Fluorine trapped by the aluminum vacancy in trigonal Al₃Ni₂ (P3̄m1) (the lowest of the inequivalent Al sites, F next to 2 Al, one Ni atom moved from its own site to a site of Al, including the vacancy's formation, F taken from HF with release of H2, removed Al referred to the pure element) was studied in RPBE on rescaled r2SCAN geometries (remark: not checked against measurements), where its dissolution energy neglecting zero-point vibrations equals 2.66 eV and its solution energy with zero-point vibrational energy (ZPVE) evaluated at the r2SCAN level equals 2.60 eV.